| Compound | Symmetry | Case | Method | Remark | m_e* [m0] | experiment |
|---|---|---|---|---|---|---|
| C8H6Se2 | P21/c, #14 | at 2 GPa | r2SCAN+D3(BJ) | doubtful: two programs disagree under rVV10 | 1.85 | - |
| COS | R3m, #160 | +2% biaxial strain in the (10-10) plane | LDA | - | 1.32 | - |
| P | R-3m | at 2 GPa | LDA | doubtful: the gap is so narrow that the bands may be inverted | 0.22 | P (black phosphorus, Cmce) at ambient pressure: electron mass = 0.103 m_e (single crystal, cyclotron mass, field perpendicular to bc plane, 1.3-3.2 meV, cyclotron resonance) |
| A-type La2O3 | - | +2% uniaxial strain along [11-20] | WC | doubtful | 1.34 | - |
| Ag2Al2S3Te | C2 | -0.8% uniaxial strain along [001] | MS-PBEl | - | 0.22 | - |
| Ca2AsI | P3m1 | +1.12% shear strain between [0001] and [1-100] | GGA-PBEsol | doubtful | 0.72 | - |
| rocksaline MgWN2 | - | +2% biaxial strain in the (0001) plane, other dimensions held | mBJ | - | 0.46 | - |
| WSSe | P-6m2, #187 | -0.5% biaxial strain in the (0001) plane | GFN1-xTB (tight binding) | doubtful: it relaxed to a cell whose proportions differ from the given one's by over 8% | 0.59 | - |
| xenotime-type ScPO4 | - | +2.4% uniaxial strain along [100] | r²SCAN | doubtful | 4.43 | - |
| LiCd2InSe4 | I-42m | -3% biaxial strain in the (001) plane | HSE06 | - | 0.17 | - |
| SiN2 | Pa-3 | +1.2% biaxial strain in the (001) plane | LDA | doubtful | 0.70 | - |
| Li3SbS3 | R-3 | -2% biaxial strain in the (0001) plane | LDA | - | 0.86 | - |
| MgBeSi2As4 | I-4 | -3% biaxial strain in the (001) plane | mBEEF | - | 0.34 | - |
| CS14 | R-3m, #166 | - | rVV10 | - | 0.50 | - |
| ordered H3In0.5Ga0.5NF3 | Cm, #8 | -1% biaxial strain in the (001) plane | GGA-PBEsol | - | 0.55 | - |
| CH6N4O4 | P21/c, #14 | at 2 GPa | r2SCAN+D3(BJ) | doubtful | 4.54 | - |
| CS2 | P42/mnm, #136 | - | LDA | - | 0.83 | - |
| 6H-SiC | P63mc, #186 | +1.8% shear strain between [11-20] and [1-100] | GGA-PBEsol | - | 0.46 | unstrained SiC (6H, P63mc): electron mass = 0.61 m_e |
| InSH | Pm, #6 | +1% uniaxial strain along [001] | HSE06+D3 | - | 0.31 | - |
| hexagonal ZnTe | P63mc, #186 | -1% uniaxial strain along [11-20] | r²SCAN | - | 0.12 | unstrained ZnTe (cubic, F-43m): electron mass = 0.122 m_e |
| ordered W0.25Mo0.75S1.5Se0.5 | Imm2, #44 | - | optB88-vdW | - | 0.64 | - |
| ordered Hf0.8Zr0.2S1.2Se0.8 | P3m1, #156 | at 1 GPa | HSE06+D3 | doubtful: the result may have an error that comes from the set-up or the analysis | 0.62 | - |
| K4ThSe4 | C2/m | - | mBEEF | - | 0.69 | - |
| TlMgSbBr6 | P-31m, #162 | - | SCAN+rVV10 | doubtful: it relaxed to a cell whose proportions differ from the given one's by over 8% | 0.97 | - |